First-principles data

At the DFT-PBEsol level, WS3 (Pm-3m) shows a D(E) averaged from about 0.2 eV below to about 0.2 eV above E$_{F}$ of 0.624 states/eV per atom.

At the DFT-PBEsol level, monoclinic Zr$_{2}$NbV$_{2}$Re (C2/m) (-1.5% biaxial strain parallel to (010)) shows a D(E) averaged from about 0.2 eV below to about 0.2 eV above E$_{F}$ of 1.112 states/eV per atom, a strain energy per atom of 6.578 meV/atom and an average in-plane stress (tensile positive) of -4.019 GPa.

According to DFT (LDA), orthorhombic Cu$_{5}$NiSn$_{2}$ (Pmm2) (+1.2% strain applied along the [001] axis) has a D(E) averaged from about 0.2 eV below to about 0.2 eV above E$_{F}$ of 0.333 states/eV per atom and a uniaxial stress (+ tensile, − compressive) of 0.962 GPa.

At the revTPSS level, trigonal Si$_{2}$CGe (P3m1) (at a pressure of 4 GPa) shows a D(E) averaged from about 0.2 eV below to about 0.2 eV above E$_{F}$ of 0.262 states/eV per atom and an average v$_{F}$ of 6.457 10⁵ m/s.

According to PW91, orthorhombic Hf$_{3}$ZrN$_{2}$ (Amm2) (at a pressure of 10 GPa) has a D(E) averaged from about 0.2 eV below to about 0.2 eV above E$_{F}$ of 0.436 states/eV per atom.

At the DFT-r2SCAN level, hexagonal MoReS$_{2}$Se$_{2}$ (P-6m2) ((0001) biaxial strain, ε$_{∥}$ = +1.6%, ε$_{⊥}$ = 0) shows a D(E) averaged from about 0.2 eV below to about 0.2 eV above E$_{F}$ of 0.464 states/eV per atom.

According to DFT-PBE, η2-AlCu (C2/m) has a D(E) averaged from about 0.2 eV below to about 0.2 eV above E$_{F}$ of 0.205 states/eV per atom.

At the DFT-r2SCAN level, HfTa3C4 (Pm-3m) shows a D(E) averaged from about 0.2 eV below to about 0.2 eV above E$_{F}$ of 0.272 states/eV per atom.